Simulation summary

We ran r²SCAN+rVV10 on the etch step (*O)Si(CH3)3 + H2O(g) → *OH + Si(CH3)3(OH)(g) (H2O breaking the last Si-O back bond) on α-cristobalite SiO2(101) with 4.9 single silanols per nm² (1.63 nm² cell) and found that its zero-point contribution to the activation barrier measured from the adsorbed reactant is -0.03 eV, its zero-point correction to the barrier measured from the separated reactants is 0.10 eV, its ZPE(adsorbed reactant state) − ZPE(separated reactants) is 0.13 eV and its zero-point correction ΔE$_{ZPE}$ to the energy of reaction from isolated reactants to isolated products is 0.03 eV.
When the etch step (*Si)2(*SiCl)SiCl + CF2(g) → (*Si)(*SiCl)SiCl-CF2-*Si (CF2 inserting into the Si-Si back bond) on Si(100)-(2×1), with one Cl on each dimer atom (1.18 nm² cell) is calculated with r²SCAN+rVV10, the zero-point contribution to the activation barrier measured from the adsorbed reactant is 0.05 eV, the zero-point correction to the barrier measured from the separated reactants is 0.06 eV, the ZPE(adsorbed reactant state) − ZPE(separated reactants) is 0.01 eV and the zero-point energy difference, product minus isolated reactants is 0.10 eV.
When the reaction aniline → NHPh* + H* (dissociative adsorption) on clean (0001) surface of Co (A = 0.84 nm² per surface cell) is calculated with r²SCAN+rVV10, the ZPE contribution to the surface reaction barrier E$_{a}$, referenced to the adsorbed reactant is -0.21 eV, the difference in zero-point energy between the transition state and the separated reactants is -0.25 eV, the change in the pre-reaction adsorption energy on including ZPE is -0.04 eV and the zero-point vibrational contribution to the energy of reaction, with the separated reactants as the zero of energy and the product as the final state is -0.19 eV.
We ran r²SCAN+rVV10 on the reaction SiCl2(g) + Cl* → SiCl3* (insertion in a surface bond) at a surface Ge atom next to Ge on chlorine-covered silicon (001) 2×1 surface (A = 2.36 nm² per surface cell) and found that its ZPE contribution to the surface reaction barrier E$_{a}$, referenced to the adsorbed reactant is 0.01 eV, its difference in zero-point energy between the transition state and the separated reactants is 0.02 eV, its change in the pre-reaction adsorption energy on including ZPE is 0.02 eV and its zero-point vibrational contribution to the energy of reaction, with the separated reactants as the zero of energy and the product as the final state is 0.07 eV.